{"compound": "decomposition of adsorbed Ru(C2H5)Cl(CO)3 to adsorbed RuCl(CO)3 and adsorbed C2H5 on the Ru(0001) surface", "method": "r2SCAN+rVV10//rev-vdW-DF2", "remark": "the same calculation in rev-vdW-DF2 missed its lab check; a ligand is bound by another atom than usual; only an estimate, as no saddle converged", "activation barrier from the adsorbed reactant [eV]": 1.26}
{"compound": "gaseous AlMe2(acac)", "system": "name: (acetylacetonato)dimethylaluminium", "method": "PBE0-D3(BJ)//ωB97X-D3(BJ)", "remark": "not checked against measurements", "vertical ionization energy [eV]": 8.30, "adiabatic ionization energy [eV]": 7.87, "vertical electron affinity [eV]": 0.33, "adiabatic electron affinity [eV]": 0.73, "anion vertical detachment energy [eV]": 1.04}